DFT results

BaO$_{6}$PtTe (P312, trigonal) by PBEsol -> elastic constant C13 59.78 GPa, elastic constant C33 117.7 GPa, elastic constant C44 36.12 GPa, Poisson's ratio (Hill average) 0.327, longitudinal speed of sound in a polycrystal 4.787 km/s, transverse speed of sound in a polycrystal 2.427 km/s
CHfNbSn(11$\bar{2}$0) slab (P$\bar{3}$m1, trigonal), t$_{film}$ = 6.5 Å by SG4 -> density of states within about 0.2 eV of the Fermi level 0.668 states/eV per atom
HfGa2-type Al$_{2}$Ti, Ti-site Li, 1 out of 8 by PBEsol -> density of states within about 0.4 eV of the Fermi level 0.447 states/eV per atom
H$_{2}$S$_{2}$SeTh$_{2}$ (R$\bar{3}$m, rhombohedral) by rVV10 (remark: doubtful) -> hole mass (harmonic mean over directions) 1.863 m_e